First-principles data

| Formula | Space group | Case | Functional | Remark | Result |
|---|---|---|---|---|---|
| monoclinic HfO2 | P21/c | S on O's site next to a vacancy of O, on the O site with 3 Hf neighbours at a mean 2.08 Å and the O site with 3 Hf neighbours at a mean 2.08 Å, net spin 1 μB at charge +3 and 0 μB at charge +2, in a metastable form at charge +2 | r2SCAN + one-dimensional multiphonon theory with HSE06 coupling | it has rearranged away from the named sites; one charge is never the lowest (negative U); the host also self-traps holes; from an extrapolated curve; the repulsion is overstated; such values missed their lab check badly, and real capture can be far faster | σp(T = 300 K) for direct multiphonon capture of a hole at a defect of charge +2 9.2e-20 cm² |
| 3C-SiC | F-43m | Fe on Si's site, net spin 3 μB at charge +1 and 4 μB at charge 0 | r2SCAN + one-dimensional multiphonon theory with HSE06 coupling | a lower electronic state was found; from an extrapolated curve; other routes probably dominate; such values missed their lab check badly, and real capture can be far faster | electron-capture cross section of the +1 charge state at room temperature, direct multiphonon process 1.5e-18 cm² |